Simulation summary

HSE06 hybrid DFT gives SrBa2Sb2 in P-3m1 a CBM effective mass of 0.39 m_e.